DFT results

According to r2SCAN meta-GGA, the bismuth tin fluoride BiSnF5 (C2/c) has a 6s orbital population per Bi atom (occupied states) of 1.9, a bismuth 6s band centre (filled states only, valence band top at zero) of -8.28 eV, a 6p orbital population per Bi atom (occupied states) of 0.9, a bismuth 6p band centre (filled states only, valence band top at zero) of -5.07 eV, a 5s orbital population per Sn atom (occupied states) of 1.7 and a tin 5s band centre (filled states only, valence band top at zero) of -2.93 eV.